First-principles data

| compound | space group | case | functional | electronic DOS in a window of about ±0.2 eV centered on the Fermi energy [states/eV per atom] |
|---|---|---|---|---|
| hexagonal ScNi2Sb (10-10) surface | P6_3/mmc | 10.9 Å film | EV93 | 0.675 |
| tetragonal VCr2Mn3 (101) surface | P4/mmm | 8.0 Å film | BEEF-vdW | 1.131 |